low-density a-InGaZnO4 model with ρ = 5.53 g·cm⁻³, O atom (bonded to 1 In, 1 Ga and 1 Zn; 3.15 Å from the defect) at an O vacancy (charge 0; the missing O was bonded to 1 In, 1 Ga and 2 Zn; nearest metals Ga at 1.6 Å, Zn at 1.8 Å, In at 2.2 Å, Zn at 2.6 Å and Ga at 3.5 Å) by LAK on r²SCAN geometries (remark: such values missed their lab check; a learned potential made the glass) => ¹⁷O quadrupole coupling C_Q (eQV_zz/h) 4.68 MHz